DFT results

Calculations on a single In adatom at a B step (with a triangular microfacet) of Rh(111) with transition-state theory on RPBE with PBEsol's prefactor (remark: the same calculation in r2SCAN+rVV10 missed its lab check on barriers; only a scale, as the barrier is under 3 kT) yield an intralayer hop rate per path on the terrace, 25 °C of 1.8e+11 s⁻¹, an intralayer hop rate per path on the terrace, 100 °C of 2.6e+11 s⁻¹, an intralayer hop rate per path on the terrace, 250 °C of 4.1e+11 s⁻¹ and an intralayer hop rate per path on the terrace, 400 °C of 5.2e+11 s⁻¹.
With r2SCAN meta-GGA, we obtain for an H atom (neighbours Ga at 1.54 Å (which has 3 O), In at 2.43 Å (3 O); nearest O at 2.62 and 2.68 Å) at an O vacancy holding one H (charge -1; as H on metal; the missing O was bonded to 1 In and 2 Ga; nearest metals In at 1.8 Å, Ga at 2.0 Å, Ga at 2.2 Å, Ga at 3.3 Å and Ga at 3.5 Å) in amorphous InGaO_x (In/Ga = 1/5) (remark: such values missed their lab check, which had only other elements; a learned potential made the glass; metals trap two of the electrons, and in HSE06 such forms are almost never as stable as charge +1) a ²H quadrupolar coupling constant (C_Q) of 0.081 MHz and a η (EFG) of 0.12.
Calculations on a C atom (in C5H7O2; bonded to 3 H and C; one of 2 alike) of reacted acetylacetone (enol) (split into C5H7O2 (on Zn) and H (on O)) on fluorinated w-ZnO(101̄0), 11.9 F nm⁻² (coverage 0.75 per nm²) with HSE06 ΔSCF on r2SCAN+rVV10 geometries (remark: its lab check passed, but had no case like this; the surface is metastable, as it has a lower form; other products may be lower) yield an EB(C 1s) (adsorbate-free surface E_vac = 0, calibrated to one experimental line) of 291.06 eV.
Calculations on t-phase ZrO₂ (space group P42/nmc) with 6.25 cation% Ca and 12.5 cation% Nb (stress-free, one quasi-random Zr26Nb4Ca2O64 cell) with r2SCAN+rVV10 (remark: the cell is held, and may deform if free) yield an effective infrared-active mode frequency of 180 cm-1.